[r2SCAN] Hf1 In1 (space group P2₁/m, No. 11): mean bond length between the Hf site and its 12 nearest neighbours = 3.123 angstrom